Calculated properties

PBEsol on r2SCAN geometries predicts that slip by 1/3[2-1-10] on (0001) in SiC (P63mc) (4H polytype, in the shuffle set, under 3% tensile strain along the plane's normal, counting the work against that constant stress) (remark: not checked against measurements) has an unstable stacking fault energy γ_usf with in-plane relaxation also allowed of 3489 mJ/m².
PBEsol on r2SCAN geometries predicts that slip by 1/6[11-2] on the (111) plane in GaP (F-43m) (in the glide set, with 2×10²⁰ free holes per cm³) (remark: not checked against measurements) has an unstable stacking-fault energy, relaxed only along the normal of 1338 mJ/m² and a GSFE at full slip (normal relaxation only) of 37.4 mJ/m².
PBEsol on r2SCAN geometries gives slip by 1/3[-12-10] on the (10-10) plane in AlN (P63mc) (between atomic planes 1.79 Å apart, with 2×10²⁰ free holes per cm³) (remark: not checked against measurements) an unstable stacking-fault energy, relaxed only along the normal of 2458 mJ/m².
PBEsol on r2SCAN geometries gives shear displacement by [010] across the (001) plane in NiSi (Pnma) (between atomic planes 0.93 Å apart, axes b < a < c) (remark: not checked against measurements) an unstable stacking-fault energy, relaxed only along the normal of 1967 mJ/m².
LDA on r2SCAN geometries predicts that slip by [001] on (100) in Nb (Im-3m) (remark: not checked against measurements) has an unstable stacking-fault energy, relaxed only along the normal of 2122 mJ/m².
r2SCAN gives slip by 1/3[-1-123] on the (11-22) plane in Sc (P63/mmc) (remark: not checked against measurements) an unstable stacking fault energy γ_usf with in-plane relaxation also allowed of 668 mJ/m² and a fractional slip displacement at the energy maximum, with lateral as well as normal relaxation of 0.71.
r2SCAN predicts that slip by 1/2[1-10] on (111) in ZnSe (F-43m) (in the shuffle set, under 2% compressive biaxial strain in the plane) (remark: not checked against measurements) has an unstable stacking-fault energy, relaxed only along the normal of 828 mJ/m², a position of the unstable stacking fault as a fraction of the slip vector (normal relaxation only) of 0.5 and a peak restoring shear stress from the GSFE curve, normal-only relaxation of 7.05 GPa.
PBEsol on r2SCAN geometries gives slip by 1/2[1-10] on (111) in TiAl (P4/mmm) (remark: not checked against measurements) an unstable stacking fault energy γ_usf with in-plane relaxation also allowed of 519 mJ/m².
r2SCAN gives slip by [100] on (010) in TiSi2 (Cmcm) (between atomic planes 1.58 Å apart, axes a < c < b) (remark: not checked against measurements; this method probably overstates the magnetism; the true top may lie between two points) an unstable stacking-fault energy, relaxed only along the normal of 2128 mJ/m², a position of the unstable stacking fault as a fraction of the slip vector (normal relaxation only) of 0.37 and a peak restoring shear stress from the GSFE curve, normal-only relaxation of 28.52 GPa.
HSE06 on r2SCAN geometries predicts that slip by 1/2[1-10] on the (111) plane in AlSb (F-43m) (in the shuffle set, with 2×10²⁰ free electrons per cm³) (remark: not checked against measurements) has an unstable stacking-fault energy, relaxed only along the normal of 960 mJ/m².
PBEsol on r2SCAN geometries gives slip by 1/3[-12-10] on the (10-11) plane in Zn (P63/mmc) (remark: not checked against measurements) an unstable stacking-fault energy, relaxed only along the normal of 565 mJ/m².
PBEsol on r2SCAN geometries predicts that slip by 1/2[1-10] on the (110) plane in InSb (F-43m) (remark: not checked against measurements) has an unstable stacking fault energy γ_usf with in-plane relaxation also allowed of 718 mJ/m².
PBEsol on r2SCAN geometries predicts that shear displacement by [001] across the (110) plane in AlRu (Pm-3m) (under 3% tensile strain along the plane's normal, counting the work against that constant stress) (remark: not checked against measurements) has an unstable stacking-fault energy, relaxed only along the normal of 906 mJ/m².
LDA on r2SCAN geometries gives slip by 1/3[2-1-10] on the (0001) plane in Ti (P63/mmc) (remark: not checked against measurements) an unstable stacking-fault energy, relaxed only along the normal of 467 mJ/m².
HSE06 on r2SCAN geometries predicts that slip by 1/3[-1-123] on the (11-22) plane in SZn (P63mc) (between atomic planes 1.22 Å apart) (remark: not checked against measurements) has an unstable stacking-fault energy, relaxed only along the normal of 1259 mJ/m².
RPBE on r2SCAN geometries predicts that slip by 1/3[1-100] on the (0001) plane in Be (P63/mmc) (remark: not checked against measurements) has an unstable stacking-fault energy, relaxed only along the normal of 804 mJ/m² and a GSFE at full slip (normal relaxation only) of 502 mJ/m².
HSE06 on r2SCAN geometries gives slip by 1/6[11-2] on (111) in Ge (Fd-3m) (in the glide set, with 2×10²⁰ free electrons per cm³) (remark: not checked against measurements; the cell has little or no gap) an unstable stacking-fault energy, relaxed only along the normal of 1752 mJ/m² and a GSFE at full slip (normal relaxation only) of 68.7 mJ/m².
HSE06 on r2SCAN geometries gives slip by 1/6[11-2] on the (111) plane in AsGa (F-43m) (in the glide set) (remark: not checked against measurements) an unstable stacking-fault energy, relaxed only along the normal of 1341 mJ/m² and a GSFE at full slip (normal relaxation only) of 40.7 mJ/m².
PBEsol on r2SCAN geometries gives slip by 1/6[11-2] on the (111) plane in Ir (Fm-3m) (remark: not checked against measurements) an unstable stacking-fault energy, relaxed only along the normal of 730 mJ/m² and a GSFE at full slip (normal relaxation only) of 388 mJ/m².
PBEsol on r2SCAN geometries gives slip by 1/3[11-20] on (0001) in HfB2 (P6/mmm) (between atomic planes 1.74 Å apart) (remark: not checked against measurements) an unstable stacking fault energy γ_usf with in-plane relaxation also allowed of 3210 mJ/m².
r2SCAN predicts that slip by 1/2[1-10] on the (110) plane in Al2Pt (Fm-3m) (between atomic planes 2.09 Å apart) (remark: not checked against measurements) has an unstable stacking-fault energy, relaxed only along the normal of 1435 mJ/m², a position of the unstable stacking fault as a fraction of the slip vector (normal relaxation only) of 0.5 and a peak restoring shear stress from the GSFE curve, normal-only relaxation of 10.63 GPa.
RPBE on r2SCAN geometries predicts that slip by 1/2[1-10] on the (111) plane in CoSi2 (Fm-3m) (between atomic planes 1.52 Å apart, under 3% tensile strain along the plane's normal, counting the work against that constant stress) (remark: not checked against measurements) has an unstable stacking-fault energy, relaxed only along the normal of 1364 mJ/m².
LDA on r2SCAN geometries gives slip by 1/2[11-1] on the (112) plane in CuZn (Pm-3m) (remark: not checked against measurements) an unstable stacking-fault energy, relaxed only along the normal of 477 mJ/m² and a GSFE at full slip (normal relaxation only) of 138 mJ/m².
r2SCAN gives slip by 1/2[1-1-1] on the (110) plane in In (I4/mmm) (remark: not checked against measurements) an unstable stacking-fault energy, relaxed only along the normal of 59.7 mJ/m², a position of the unstable stacking fault as a fraction of the slip vector (normal relaxation only) of 0.44 and a peak restoring shear stress from the GSFE curve, normal-only relaxation of 0.83 GPa.